First-principles data

La6GeSb2S3 (C2/m, monoclinic) by r²SCAN+rVV10 -> calculated VBM–CBM gap 0.00 eV
YGaTe3 (Ama2) by r²SCAN+rVV10 -> hole DOS mass mdh 0.56 m₀, effective density of states at the valence band edge at 300 K 1e+19 cm^-3, valence-band separation Ev1 − Ev2 0.23 eV